YAl3N4 (C2/m), on the lattice of YSc3N4
functional: DFT-PBEsol
harmonic mean of the directional hole effective masses: 0.310 m₀

Ba2TiSnO6 (P4/mmm, No. 123), -1% isotropic strain within the (110) plane
functional: DFT-PBE
atomic volume: 13.7 Å^3/atom

4H-SiC, starting from P63mc structure 1
functional: DFT-PBE
relative energy E_rel (reference: R3m structure): 0.01 meV/atom

Cs2AgGaCl6 (P-3m1, No. 164), [0001] axis strained by +2.4%, remaining dimensions unchanged
functional: DFT-PBE
nearest-neighbor distance averaged over all atoms: 2.709 Å
shortest Ag–X distance (X in the first shell): 2.804 Å
longest Ag bond length in the first coordination shell: 2.804 Å

monoclinic Ag2CO3
functional: GW (G₀W₀@PBEsol)
calculated energy band gap: 1.80 eV
experiment: band gap = 2.5 eV (monoclinic)

SnSi2 (I4/mmm, No. 139)
functional: DFT-PBE
electronic density of states near the Fermi level (within about 0.2 eV): 0.456 states/eV per atom
Fermi-surface average of v_F: 12.46 10⁵ m/s

Ni3Cu3Sn2 (Pmm2, No. 25), +1% equibiaxial strain in (001), other strain components zero
functional: MACE-MPA-0 (machine-learned potential)
strain energy E_s: 2.449 meV/atom
mean in-plane stress σ_∥ (positive = tensile): 2.804 GPa

CaZnO2 (R3m, No. 160), ordered R3m structure with 38% unlike-atom pairs
functional: DFT (LDA)
remark: doubtful: it includes the strain energy of another functional's geometry
energy per atom referenced to the R-3m-ordered phase with 25% unlike pairs: -6.846 meV/atom

hexagonal Na3Sb (P6_3/mmc, No. 194)
functional: PBE+D3(BJ)
calculated minimum direct band gap: 0.451 eV
experiment: band gap = 1.1 eV (hexagonal, n-type photocathode)

Ca6BiPbN2 (Fm-3m, No. 225)
functional: DFT-PBEsol
electronic density of states near the Fermi level (within about 0.2 eV): 0.461 states/eV per atom
Voigt–Reuss–Hill shear modulus: 43.49 GPa
modulus of elasticity (Hill average): 104.2 GPa
elastic stiffness coefficient c11: 110.8 GPa
elastic stiffness coefficient c12: 30.77 GPa
elastic stiffness coefficient c44: 45.99 GPa

Bi4AsO4Br (C2/m), -1% uniaxial strain along [100]
functional: DFT-PBE
remark: doubtful: the gap is so narrow that the bands may be crossed or inverted
calculated minimum direct band gap: 0.235 eV

FeSbSe4 (P-6m2, No. 187)
functional: DFT-PBE
calculated energy band gap: 0.00 eV

Ga3PAs2 (Imm2, No. 44)
functional: DFT-PBE
lowest optical phonon frequency at Γ (imaginary shown as negative): 67.64 cm-1

CsPbBrCl2 (P4/mmm, No. 123)
functional: DFT-PBEsol
atomic volume: 37.0 Å^3/atom

As2Se3, isolated sheet, uniaxially strained by +1.6% along a shortest lattice vector
functional: DFT-r2SCAN
remark: doubtful: it relaxed to a cell whose proportions differ from the given one's by over 8%; without LO-TO splitting
top zone-centre optical mode: 291 cm-1

CoNiSi4 (P4/mmm), +1% biaxial strain in the (001) plane
functional: DFT (LDA)
atomic volume: 12.6 Å^3/atom